When Ba3CaGeN4 (P-62c) is calculated with r²SCAN, the net magnetic moment is 0.00 μB/atom.